First-principles data

According to hybrid DFT (HSE06), YIn₂(BO₃)₃ [P3̄c1, No. 165] has a calculated bandgap of 5.27 eV.

At the hybrid DFT (HSE06) level, Sn₅Ge₃O₁₂ [R3̄, No. 148] shows a calculated bandgap of 3.37 eV.

At the rev-vdW-DF2 level, ZrSn₂Se₄ [Pnma, No. 62] shows a calculated bandgap of 0.56 eV.

According to hybrid DFT (HSE06), Sr₄Cu₂ScInO₆Se₂ [P2₁/m, No. 11] has a calculated bandgap of 2.49 eV.